Computed values

[r²SCAN] InVMo2Se6 (#156): net magnetic moment = 0.00 μB/atom
[HSE06] BeV2O6 (P43212): net magnetic moment = 0.00 μB/atom
[r2SCAN+rVV10] PtWCl6 (#2) (remark: the magnetic order is undecided): net magnetic moment = 0.08 μB/atom
[r²SCAN] TiIn2Ge (#129): net magnetic moment = 0.00 μB/atom